Computed values

When a substitutional Hg impurity at the In site (Hg(In)) (site 1 of 2) in In2N6Sc3Y in #5 (25% Hg doping) is calculated with TM, the net magnetic moment of the simulation cell (spin only) is 0.996 μ_B and the largest single-site spin moment (m_max) is 0.133 μ_B.
We ran r2SCAN+D3(BJ)-ATM on Sb substituting for Zn in BaZnP2O7 in P-1 (1 in 4) and found that its net magnetic moment of the simulation cell (spin only) is 1 μ_B and its largest single-site spin moment (m_max) is 0.235 μ_B.
We ran PBEsol on a neutral N vacancy (site 5 of 7) in In4Ga3N7 in R3m (42-atom cell) (remark: doubtful) and found that its net magnetic moment of the simulation cell (spin only) is 0.229 μ_B and its largest single-site spin moment (m_max) is 0.023 μ_B.
When Rh substituting for Ga (site 2 of 2) in monoclinic Ga2S3 in Cc (1 in 12) is calculated with r2SCAN, the net magnetic moment of the simulation cell (spin only) is 2 μ_B and the largest single-site spin moment (m_max) is 0.992 μ_B.
When a substitutional Ba impurity at the Rb site (Ba(Rb)) in Cl5NiRb2 in #107 (1-in-8 replacement) is calculated with PBEsol, the net magnetic moment of the simulation cell (spin only) is 3 μ_B and the largest single-site spin moment (m_max) is 0.531 μ_B.
When a neutral missing P atom (v(P)) (site 1 of 3) in As4In8P3Sb in #160 (48-atom supercell) is calculated with r2SCAN (remark: doubtful), the net magnetic moment of the simulation cell (spin only) is 0.000 μ_B and the largest single-site spin moment (m_max) is 0.000 μ_B.
We ran PBEsol on a substitutional Ta impurity at the Hf site (Ta(Hf)) in HfO4Zr in #109 (1-in-4 replacement) and found that its net magnetic moment of the simulation cell (spin only) is 0.953 μ_B and its largest single-site spin moment (m_max) is 0.372 μ_B.
We ran PBEsol on neutral interstitial Fe (Fe(i)) in O2Si in #1 (48-atom supercell) and found that its net magnetic moment of the simulation cell (spin only) is 4 μ_B and its largest single-site spin moment (m_max) is 3.220 μ_B.
We ran r2SCAN+rVV10 on a substitutional Ag impurity at the Bi site (Ag(Bi)) in Bi2Ge3O9 in #176 (1-in-4 replacement) and found that its net magnetic moment of the simulation cell (spin only) is 2 μ_B and its largest single-site spin moment (m_max) is 0.664 μ_B.
We ran HSE06 on Dy substituting for Lu in scheelite-type LuVO4 in I41/a (25% Dy) and found that its net magnetic moment of the simulation cell (spin only) is 5 μ_B and its largest single-site spin moment (m_max) is 4.915 μ_B.
When a neutral missing Na atom (v(Na)) (site 2 of 3) in Na5O6Pu in #12 (36-atom supercell) is calculated with r2SCAN, the net magnetic moment of the simulation cell (spin only) is 4 μ_B and the largest single-site spin moment (m_max) is 1.186 μ_B.
When a substitutional Sb impurity at the vanadium site (Sb(V)) in MnMoVW in #216 (1-in-8 replacement) is calculated with r2SCAN (remark: doubtful: the moment doesn't fit the electron count, so bands are partly filled on this k-mesh), the net magnetic moment of the simulation cell (spin only) is 7.111 μ_B and the largest single-site spin moment (m_max) is 2.804 μ_B.
We ran LDA on a substitutional Ga impurity at the Mn site (Ga(Mn)) in Br4CdMn in #166 (1-in-4 replacement) (remark: doubtful: the moment doesn't fit the electron count, so bands are partly filled on this k-mesh) and found that its net magnetic moment of the simulation cell (spin only) is 14.22 μ_B and its largest single-site spin moment (m_max) is 4.291 μ_B.
When a neutral F vacancy in MnVP2O8F2 in P-1 (28-atom cell) is calculated with r2SCAN, the net magnetic moment of the simulation cell (spin only) is 9 μ_B and the largest single-site spin moment (m_max) is 3.426 μ_B.
We ran r2SCAN+rVV10 on a substitutional F impurity at the O site (F(O)) (next to 1 V) in FeO4V in #74 (1-in-16 replacement) and found that its net magnetic moment of the simulation cell (spin only) is 1 μ_B and its largest single-site spin moment (m_max) is 3.970 μ_B.
We ran PBEsol on a substitutional Al impurity at the W site (Al(W)) in Ba3O9W2 in #167 (1-in-4 replacement) and found that its net magnetic moment of the simulation cell (spin only) is 3 μ_B and its largest single-site spin moment (m_max) is 0.532 μ_B.